Computed values

CaNbB₄ (112̄0) in P6/mmm, no. 191, 6.2 Å thick film
functional: DFT (PBEsol)
surface energy: 2.9 J/m2

Ba2Sr3Ca4 in C2/m, (100) surface, 8.3 Å film
functional: r2SCAN+SOC
remark: doubtful: it includes the strain energy of another functional's geometry
surface energy: 0.5 J/m2

OsAl2 in I4/mmm, (001) surface, 12.4 Å film
functional: rSCAN
surface energy: 2.1 J/m2

Y₄PdAg₂Ga (101̄0) in R3̄m, no. 166, 4.3 Å thick film
functional: r2SCAN+D3(BJ)+SOC
remark: doubtful: it includes the strain energy of another functional's geometry
surface energy: 1.4 J/m2

PbBrI in Pnma, (001) surface, 10.6 Å film
functional: r2SCAN+rVV10
remark: doubtful: it includes the strain energy of another functional's geometry
surface energy: 0.3 J/m2

Pd₅Zn₄Al (110) in P4/mmm, no. 123, 8.6 Å thick film
functional: DFT (PBEsol)
surface energy: 1.4 J/m2

ZrRu₂Si₂ (100) in I4/mmm, no. 139, 6.1 Å thick film
functional: vdW-DF2
remark: doubtful: it includes the strain energy of another functional's geometry
surface energy: 1.8 J/m2

In4AlP4As in I-4m2, (100) surface, 6.2 Å film
functional: r2SCAN meta-GGA
surface energy: 0.8 J/m2